When PdCuAg3Au3 (space group C2) is calculated with MS1 (remark: doubtful: it includes the strain energy of another functional's geometry), the energy of mixing from PdCuAu6 and PdCuAg6 in the I4/mmm structure is -38.63 meV/atom.